Calculated properties

LaLuO3 (lanthanum lutetium oxide) (space group P63/mmc, no. 194), neutral point defect v_{Lu}, 30-atom simulation cell, with respect to the elemental phases; PBEsol; formation energy E_f: 13.3 eV
NbCo2 (space group Fd-3m, no. 227), point defect Cr_{Nb}, 1/8 substitution; r2SCAN (remark: doubtful); total spin magnetic moment of the cell: 29.26 Bohr magnetons
Ba3Lu4O9 (space group R32, no. 155); SevenNet-l3i5 (machine-learned potential); E_form: -3.3 eV atom⁻¹
CoTeO3 (cobalt tellurite) (space group Pnma, no. 62); HSE06 (remark: not the ground state); theoretical band gap: 3.7 eV
ilmenite-type zinc metastannate (space group R-3, no. 148), point defect Ca_{Zn}, 1/8 substitution; HSE06; substitution energy E_sub: -3.3 eV
Ti4CuAg11 (space group Pm-3m, no. 221); EAM (force field); mean atomic volume: 17 Å³ per atom
Nb4Ru5Zn (space group P4/mmm); r2SCAN; E_form: -0.3 eV atom⁻¹
arsenopyrite-type iridium pernitride, point defect Nb_{Ir}, 12.5% Nb doping; HSE06; cell parameter a: 4.838 angstrom; b: 4.902 angstrom; unit cell dimension c: 4.857 angstrom; average bond length at the dopant site (6 nearest neighbors): 2.122 angstrom; relative change in volume per atom: 1.821 %